Calculated properties

crystal  system  method  QTAIM atomic charge of As in the ground state [e]  shift in the QTAIM atomic charge of As from its value in the defect-free crystal [e]
zincblende GaAs  hydrogen interstitial adjacent to a vacant arsenic site, charge +2, atom: As with 4 Ga at 2.40 to 2.50 Å, 4.0 Å from the defect  r²SCAN  -0.65  0.02